DFT results

When Ge on Si's site next to interstitial H in 4H-SiC in P63mc (on the quasi-cubic site of Si, net spin 0 μB at charge +1 and 1 μB at charge 0, in a metastable form at charge +1) is calculated with DD-r2SCAN (remark: one charge is never the lowest (negative U); such values missed their lab check), the Franck–Condon shift dFC in charge state +1, from the geometry of charge state 0 is 2.69 eV.

We ran HISS on the vacancy–Si complex (V_O–Si_Hf) in ordered Hf₀.₅Zr₀.₅O₂ in Pc, no. 7 (at an O site coordinated by 2 Hf and 1 Zr (mean distance 2.11 Å), magnetic moment 0 μB in charge state 0 and 1 μB in charge state -1, metastable configuration in charge state 0) (remark: such values missed their lab check) and found that its Franck–Condon shift dFC in charge state 0, from the geometry of charge state -1 is 1.13 eV and its Franck–Condon shift dFC in charge state -1, from the geometry of charge state 0 is 1.16 eV.

We ran DFT-r2SCAN on the H–Ti complex (Hᵢ–Ti_Al) in w-aluminum nitride (spin magnetic moments of 1 and 0 μB in charge states +1 and 0, respectively, metastable in charge state +1) (remark: one charge is never the lowest (negative U); such values missed their lab check) and found that its Franck–Condon shift dFC in charge state +1, from the geometry of charge state 0 is 0.81 eV, its Huang–Rhys factor in charge state +1, starting from the geometry of charge state 0 is 12, its effective mode energy in charge state +1, one-dimensional +1/0 configuration coordinate is 60 meV, its Franck–Condon shift dFC in charge state 0, from the geometry of charge state +1 is 1.11 eV, its Huang–Rhys factor in charge state 0, starting from the geometry of charge state +1 is 14 and its effective mode energy in charge state 0, one-dimensional +1/0 configuration coordinate is 73 meV.

When H at an interstitial site in theta-alumina (spin magnetic moments of 1 and 0 μB in charge states 0 and -1, respectively) is calculated with DFT-HSE06 (remark: one charge is never the lowest (negative U); such values missed their lab check), the Franck–Condon shift dFC in charge state 0, from the geometry of charge state -1 is 2.12 eV, the Huang–Rhys factor in charge state 0, starting from the geometry of charge state -1 is 27, the effective mode energy in charge state 0, one-dimensional 0/-1 configuration coordinate is 74 meV, the Franck–Condon shift dFC in charge state -1, from the geometry of charge state 0 is 2.77 eV, the Huang–Rhys factor in charge state -1, starting from the geometry of charge state 0 is 31 and the effective mode energy in charge state -1, one-dimensional 0/-1 configuration coordinate is 89 meV.

We ran DFT-HSE06 on the Si–Bi complex (Siᵢ–Bi_Si) in c-silicon (spin magnetic moments of 1 and 0 μB in charge states +2 and +1, respectively, metastable in charge state +1) (remark: one charge is never the lowest (negative U); it has rearranged away from the named sites; the pair isn't bound at some charges; such values missed their lab check) and found that its Franck–Condon shift dFC in charge state +2, from the geometry of charge state +1 is 0.27 eV, its Huang–Rhys factor in charge state +2, starting from the geometry of charge state +1 is 15, its effective mode energy in charge state +2, one-dimensional +2/+1 configuration coordinate is 19 meV, its Franck–Condon shift dFC in charge state +1, from the geometry of charge state +2 is 0.19 eV, its Huang–Rhys factor in charge state +1, starting from the geometry of charge state +2 is 13 and its effective mode energy in charge state +1, one-dimensional +2/+1 configuration coordinate is 15 meV.

When Li on Ga's site next to Zn on Ga's site in wurtzite GaN in P63mc (net spin 1 μB at charge 0 and 2 μB at charge -1, in a metastable form at charge -1) is calculated with DD-r2SCAN (remark: such values missed their lab check), the Franck–Condon shift dFC in charge state 0, from the geometry of charge state -1 is 1.02 eV, the Huang–Rhys factor in charge state 0, starting from the geometry of charge state -1 is 35, the effective mode energy in charge state 0, one-dimensional 0/-1 configuration coordinate is 26 meV, the effective mode energy in charge state -1, one-dimensional 0/-1 configuration coordinate is 29 meV and the PL band width W(0 K) for hole capture by the -1 state is 0.44 eV.

We ran HISS on Ta on Hf's site next to interstitial H in monoclinic HfO2 in P21/c (net spin 1 μB at charge +1 and 0 μB at charge 0, in a metastable form at charge +1) (remark: one charge is never the lowest (negative U); a lower electronic state was found; such values missed their lab check) and found that its Franck–Condon shift dFC in charge state +1, from the geometry of charge state 0 is 2.56 eV and its Franck–Condon shift dFC in charge state 0, from the geometry of charge state +1 is 3.40 eV.

We ran DFT-r2SCAN on a Se-on-O substitution in monoclinic zirconia in P2₁/c, no. 14 (O site, CN = 4 (Zr), d_avg = 2.21 Å, M = 0 μB (q = +4), 1 μB (q = +3), metastable at q = +3) (remark: it has rearranged away from the named sites; one charge is never the lowest (negative U); such values missed their lab check) and found that its Franck–Condon shift dFC in charge state +4, from the geometry of charge state +3 is 1.91 eV, its Huang–Rhys factor in charge state +4, starting from the geometry of charge state +3 is 44, its effective mode energy in charge state +4, one-dimensional +4/+3 configuration coordinate is 40 meV, its Franck–Condon shift dFC in charge state +3, from the geometry of charge state +4 is 1.74 eV, its Huang–Rhys factor in charge state +3, starting from the geometry of charge state +4 is 58 and its effective mode energy in charge state +3, one-dimensional +4/+3 configuration coordinate is 27 meV.